When cubic antiperovskite Na₃OCl (+1.5% (001) biaxial strain) is calculated with r2SCAN, the energy relative to the unstrained cell is 2.125 meV/atom and the mean in-plane stress, positive in tension is 1.196 GPa. When alpha-Mg₃Sb₂ (-3% (0001) biaxial strain) is calculated with SevenNet-l3i5+D3(BJ) (machine-learned potential), the energy relative to the unstrained cell is 13.33 meV/atom and the mean in-plane stress, positive in tension is -2.938 GPa. When MgZnSe₂ (P3m1, no. 156) (-1.5% (0001) biaxial strain, out-of-plane dimension fixed) is calculated with SevenNet-l3i5 (machine-learned potential), the energy relative to the unstrained cell is 3.992 meV/atom and the mean in-plane stress, positive in tension is -1.725 GPa. When layered LiRhO2 (R-3m) (+1.6% uniaxial strain along [11-20]) is calculated with PET-OMat-S (machine-learned potential), the energy relative to the unstrained cell is 1.296 meV/atom and the uniaxial stress, positive in tension is 2.755 GPa. When rock-salt NaF (Fm-3m) (-2% uniaxial strain along [110]) is calculated with PET-OMat-S+D3(BJ) (machine-learned potential), the energy relative to the unstrained cell is 1.235 meV/atom and the uniaxial stress, positive in tension is -1.622 GPa. When SnSi₃ (P4̄m2, no. 115) (+0.75% (001) biaxial strain) is calculated with GFN1-xTB (tight binding), the energy relative to the unstrained cell is 0.793 meV/atom and the mean in-plane stress, positive in tension is 0.723 GPa. We ran PET-MAD-S 1.6+D3(BJ) (machine-learned potential) on ScInGaN₃ (P3m1, no. 156) (+2.25% (0001) biaxial strain, out-of-plane dimension fixed) and found that its energy relative to the unstrained cell is 18.22 meV/atom and its mean in-plane stress, positive in tension is 11.21 GPa. We ran LDA on rocksalt SrS (uniaxially strained by +3.6% along [111], zero transverse strain) and found that its energy relative to the unstrained cell is 8.541 meV/atom and its uniaxial stress, positive in tension is 3.306 GPa.